Compound  Case  Theory  Remark  Dissociation energy at 0 K [eV]
gas-phase dissociation MoO2Cl2(SMe2)⁻ → MoO2Cl(SMe2) + Cl⁻  -  ωB97M-V//ωB97X-D3(BJ)  not checked against measurements  2.09
gas-phase dissociation MoCl5(SH)⁺ (rearranged) → MoCl5⁺ + SH  -  ωB97M-V//ωB97X-D3(BJ)  not checked against measurements  2.36
gas-phase bond cleavage in SiHF₂I⁻ yielding SiF₂I + H⁻  -  ωB97M-V//ωB97X-D3(BJ)  not checked against measurements  3.67
gas-phase dissociation GaMe2I⁺ → GaMeI + CH3⁺  -  ωB97M-V//ωB97X-D3(BJ)  not checked against measurements  4.19
the gas-phase dissociation MoCp2F⁻ → MoCpF + Cp⁻  -  ωB97M-V//ωB97X-D3(BJ)  not checked against measurements  2.38
Br loss from TeOBr⁺ to give TeO⁺ in the gas phase  -  ωB97M-V//ωB97X-D3(BJ)  not checked against measurements  2.22
gas-phase dissociation Co(NMe2)⁻ → Co⁻ + NMe2  -  ωB97M-V//ωB97X-D3(BJ)  not checked against measurements  2.33
the gas-phase dissociation Mn(MeCp)(CO)2⁺ → Mn(MeCp)(CO)⁺ + CO  -  ωB97M-V//ωB97X-D3(BJ)  not checked against measurements  0.55
GaCl₂(NH₂)⁻(g) → GaCl₂⁻(g) + NH₂(g)  -  ωB97M-V//ωB97X-D3(BJ)  not checked against measurements  1.70
the gas-phase dissociation MgCl(OtBu)⁺ → MgCl⁺ + OtBu  -  ωB97M-V//ωB97X-D3(BJ)  not checked against measurements  2.79
gas-phase dissociation MgH(OMe)⁻ → Mg(OMe)⁻ + H  -  ωB97M-V//ωB97X-D3(BJ)  not checked against measurements  1.90
gas-phase dissociation AlCl2(dmp)⁺ → AlCl2 + dmp⁺ (rearranged)  dmp: 3-dimethylaminopropyl  ωB97M-V//ωB97X-D3(BJ)  not checked against measurements  1.41
the gas-phase dissociation NbF4⁻ → NbF3⁻ + F  -  ωB97M-V//ωB97X-D3(BJ)  not checked against measurements; a ground state's spin is unsure  6.29
F atom loss from gas-phase AlF(NH₂)₂⁻ to give Al(NH₂)₂⁻  -  ωB97M-V//ωB97X-D3(BJ)  not checked against measurements; the ion is at best metastable  5.55
the gas-phase dissociation Ru(CO)4(CNMe)⁺ → Ru(CO)3(CNMe) + CO⁺  CNMe: methyl isocyanide  ωB97M-V//ωB97X-D3(BJ)  not checked against measurements  8.87
formation of the I⁺ fragment ion from gaseous ZnFI⁺ by neutral loss of ZnF  -  ωB97M-V//ωB97X-D3(BJ)  not checked against measurements  3.42
F loss from GeFBr₂⁺ to give GeBr₂⁺ in the gas phase  -  ωB97M-V//ωB97X-D3(BJ)  not checked against measurements  4.31
gas-phase dissociation BEt⁺ (rearranged) → B⁺ + C2H5  -  ωB97M-V//ωB97X-D3(BJ)  not checked against measurements  3.57
the gas-phase dissociation SnMeF⁺ → SnF + CH3⁺  -  ωB97M-V//ωB97X-D3(BJ)  not checked against measurements  3.48
Co(SiH₃)(CO)₂⁻(g) → Co(CO)₂⁻(g) + SiH₃(g)  -  ωB97M-V//ωB97X-D3(BJ)  not checked against measurements; a ground state's spin is unsure; spin-contaminated  3.04
the gas-phase dissociation SnMe3(CF3)⁺ → SnMe3⁺ + CF3  -  ωB97M-V//ωB97X-D3(BJ)  not checked against measurements  0.36
gas-phase dissociation CF3CH=CHF⁻ → CF3CCHF + H⁻  parent molecule: (E)-1,3,3,3-tetrafluoropropene  ωB97M-V//ωB97X-D3(BJ)  not checked against measurements; the ion is at best metastable  3.89
the gas-phase dissociation In(NEtMe)3⁻ → In(NEtMe)2 + NEtMe⁻  -  ωB97M-V//ωB97X-D3(BJ)  not checked against measurements  2.64
the gas-phase dissociation SnF2(NH2)⁻ → SnF2 + NH2⁻  -  ωB97M-V//ωB97X-D3(BJ)  not checked against measurements  3.59